DFT results

When a Ga atom (bonded to 4 O; 3.67 Å from the defect) at an O vacancy (charge 0; the missing O was bonded to 1 Ga and 2 Zn; nearest metals Ga at 1.4 Å, Zn at 1.5 Å, Zn at 1.8 Å, Ga at 3.3 Å and Ga at 3.4 Å) in amorphous Ga-Zn oxide (Ga:Zn = 1:1) is calculated with LAK on r2SCAN geometries (remark: such values missed their lab check; a learned potential made the glass), the ⁷¹Ga quadrupolar coupling constant C_Q is -12.7 MHz.
We ran HSE06 on r2SCAN geometries on a Ga atom (bonded to 4 O; 3.25 Å from the defect) at an O vacancy holding one H (charge -1; as H on metal; the missing O was bonded to 2 In, 1 Ga and 1 Zn; nearest metals In at 1.8 Å, Zn at 1.9 Å, Ga at 2.3 Å, In at 2.6 Å and Zn at 3.0 Å) in amorphous form of InGaZnO4 (remark: such values missed their lab check; a learned potential made the glass; it may ionize in a larger cell; metals trap two of the electrons, and in HSE06 such forms are almost never as stable as charge +1) and found that its ⁷¹Ga quadrupolar coupling constant C_Q is 20.4 MHz.
When a Ga atom (bonded to 4 O; 2.86 Å from the defect) at an O vacancy (charge 0; the missing O was bonded to 3 In and 1 Ga; nearest metals In at 1.9 Å, In at 2.1 Å, In at 2.3 Å, Ga at 2.9 Å and Zn at 3.3 Å) in non-crystalline In–Ga–Zn oxide with [In]:[Ga]:[Zn] = 3:1:2 is calculated with HSE06 on r2SCAN geometries (remark: such values missed their lab check; a learned potential made the glass), the ⁷¹Ga quadrupolar coupling constant C_Q is 28.9 MHz.
We ran HSE06 on r2SCAN geometries on a Ga atom (bonded to 4 O; 3.23 Å from the defect) at an O vacancy (charge +2; the missing O was bonded to 2 Ga and 1 Zn; nearest metals Ga at 2.0 Å, Zn at 2.1 Å, Zn at 2.7 Å, Ga at 3.2 Å and Ga at 3.2 Å) in non-crystalline In–Ga–Zn oxide with [In]:[Ga]:[Zn] = 2:3:1 (remark: such values missed their lab check; a learned potential made the glass; includes a lasting rearrangement of the glass) and found that its ⁷¹Ga quadrupolar coupling constant C_Q is 21.4 MHz.
We ran HSE06 on r2SCAN geometries on a Ga atom (neighbours O at 1.85, 1.87, 1.90, 2.00 and 2.03 Å; nearest metal Ga at 2.92 Å; 2.24 Å from the defect) at an O vacancy (charge +2; the missing O was bonded to 3 In and 1 Ga; nearest metals In at 2.2 Å, Ga at 2.2 Å, In at 2.3 Å, In at 2.5 Å and In at 3.3 Å) in amorphous In-Ga oxide (In:Ga = 3:1) (remark: such values missed their lab check; a learned potential made the glass; the structure isn't a minimum in HSE06) and found that its ⁷¹Ga quadrupolar coupling constant C_Q is -17.2 MHz and its quadrupolar asymmetry is 0.49.
When a Ga atom (bonded to 6 O; 3.81 Å from the defect) at an O vacancy (charge +2; the missing O was bonded to 2 Ga; nearest metals Ga at 1.9 Å, Ga at 2.7 Å, Ga at 2.8 Å, In at 2.8 Å and Ga at 3.1 Å) in amorphous In-Ga mixed oxide with a molar In-to-Ga ratio of 1:2 is calculated with HSE06 on r2SCAN geometries (remark: such values missed their lab check; a learned potential made the glass), the ⁷¹Ga quadrupolar coupling constant C_Q is -30.0 MHz.
When a Ga atom (bonded to 4 O and 1 H; to 4 O without the defect; 1.79 Å from the defect) at an O vacancy holding one H (charge -1; as H on metal; the missing O was bonded to 3 Ga; nearest metals Ga at 1.8 Å, Ga at 1.8 Å, Ga at 2.5 Å, Ga at 3.4 Å and Ga at 3.7 Å) in amorphous Ga-Zn mixed oxide with a molar Ga-to-Zn ratio of 5:1 is calculated with r²SCAN (remark: such values missed their lab check; a learned potential made the glass; metals trap two of the electrons), the ⁷¹Ga quadrupolar coupling constant C_Q is 18.1 MHz and the quadrupolar asymmetry is 0.05.
We ran HSE06 on r2SCAN geometries on a Ga atom (bonded to 3 O and 1 H; to 4 O without the defect; 1.75 Å from the defect) at an O vacancy holding two H (charge +2; as one H on metal and a hydroxyl; the missing O was bonded to 3 Ga; nearest metals Ga at 1.9 Å, Ga at 2.0 Å, Ga at 2.4 Å, In at 3.3 Å and Ga at 3.3 Å) in amorphous In-Ga mixed oxide with a molar In-to-Ga ratio of 1:1 (remark: such values missed their lab check; a learned potential made the glass) and found that its ⁷¹Ga quadrupolar coupling constant C_Q is 28.2 MHz.